## In2P2Sr (P6_3/mmc), neutral vacancy on the In sublattice
r²SCAN+rVV10 results
vacancy-induced change in total magnetic moment: 0.00 μ_B

## Al2Ga2Ge4Se3Te (R3m)
hybrid DFT (HSE06) results
calculated band gap Eg: 1.18 eV

## C2NiRa(100) surface (P4/nmm)
DFT (r2SCAN) results
remark: on (100), next to Ni and Ra
H2 dissociation barrier starting from the gas-phase molecule at the r2SCAN level: 0.15 eV

## V15RhB16 (Pmm2)
DFT (r2SCAN) results
compression modulus: 287 GPa